According to r²SCAN, Cu3IrNi3 (space group I4mm) has a net magnetic moment of 0.31 μB/atom. According to PBEsol, As5B6N (space group Pmm2) has a lowest optical phonon at the zone centre (negative if imaginary) of -312.1 cm⁻¹. According to HSE06, Ru2Y3Zn4 (space group C2/m) (+2% biaxial strain in the (001) plane) has a volume of 19.9 Å³/atom. According to HSE06, F9NiTi2 (space group P-3m1) has a computed band gap of 0.00 eV. At the r²SCAN level, AgBa2CuSb2 (space group P-6m2) (-1% uniaxial strain along [11-20]) shows a volume of 30.5 Å³/atom. At the HSE06 level, FeHf2PtSb2 (space group I-42d) (-2.4% biaxial strain in the (001) plane) shows a volume of 19.1 Å³/atom. According to r²SCAN, C16H16N2O4 (space group P-1) has a computed smallest direct gap of 3.540 eV. According to PBEsol+SOC, B6Mn5 (space group Cmmm) (spins ferromagnetic) has a density of states within about 0.4 eV of the Fermi level of 0.601 states/eV per atom and a largest orbital moment on one atom, in size of 0.018 μB. At the SevenNet-0 (machine-learned potential) level, Mo3Pd (space group Pm-3n) shows a formation energy of -0.05 eV/atom. According to HISS, AlIn4N3P2 (space group Cm) (remark: doubtful) has a computed smallest direct gap of 0.541 eV. At the LDA level, a sheet of WReSeS3 shows a density of states within about 0.2 eV of the Fermi level of 0.506 states/eV per atom. According to GW (G₀W₀@HSE06), BBrClI (space group P21/m) (-0.5% biaxial strain in the (010) plane) has a computed band gap of 6.58 eV. According to r²SCAN, Magnéli phase O17V9 (+0.75% biaxial strain in the (001) plane) has a spin polarisation near the Fermi level of 99.83 % and a mean in-plane stress, positive in tension of 2.729 GPa. At the r²SCAN level, FePTe (space group P21/c) shows a density of 7.159 g/cm³, a mean distance to the nearest neighbour of 2.329 Å, a lattice constant a of 6.048 Å, a lattice constant b of 5.938 Å, a lattice constant c of 6.032 Å and a β of the conventional cell of 113.3 °. At the AM05 level, Rb3TaTe4 (space group I-43m) shows a formation energy of -0.80 eV/atom. According to r²SCAN, FeB-type SiTi (space group Pnma) (+4.5% shear strain between [010] and [001]) has a mean distance to the nearest neighbour of 2.448 Å, a shortest distance from Ti to its first shell of neighbours of 2.543 Å and a longest distance from Ti to its first shell of neighbours of 2.753 Å.